Computed values

Within DFT-r2SCAN, Y2Ge3O9 (P63/m) is found to have an atomic volume of 14.4 Å³ per atom.